Ga2SnI6 [R3], nanosheet, 1L nanosheet / r2SCAN+D3(BJ) / orientationally averaged effective hole mass (harmonic average): 1.836 m_0